| compound | system | theory | remark | result |
|---|---|---|---|---|
| amorphous form of InGaZnO₄ | Ga atom (bonded to 5 O at 1.82 to 2.28 Å), defect-free, quenched sample 2 | r²SCAN with semicore states | such values missed their lab check; a learned potential made the glass | ⁷¹Ga quadrupolar coupling constant C_Q 24.5 MHz |
| amorphous Ga2O3 | Ga atom (bonded to 4 O; to 5 O without the defect; 2.24 Å from the defect) at an O vacancy (charge 0; the missing O was bonded to 4 Ga; nearest metals Ga at 1.4 Å, Ga at 2.0 Å, Ga at 2.1 Å, Ga at 2.2 Å and Ga at 3.4 Å) | r2SCAN | such values missed their lab check; a learned potential made the glass | ⁷¹Ga quadrupolar coupling constant C_Q -17.3 MHz; electric-field-gradient (EFG) asymmetry η 0.67 |